HSE predicts that the complex formed by a hafnium substitutional on aluminum and an aluminum vacancy defect (HfAl–VAl) in θ-aluminum oxide (at the energy minimum of the migration path) (remark: a rival form or path lies close; not checked against measurements) has a relaxation volume (charge -2, Fermi level at the valence band top) of 11.0 Å³ and a relaxation volume (charge -2, Fermi level at the conduction band bottom) of -3.6 Å³.